Calculated properties

r2SCAN gives CuBe [P63/mmc] a rigidity modulus of 84 GPa and a modulus of elasticity in tension of 211 GPa.

HSE06 gives CdBeGeO4 [Pnma] a calculated smallest valence-to-conduction band separation at the same k-point of 3.77 eV and a density of 5.83 g/cc.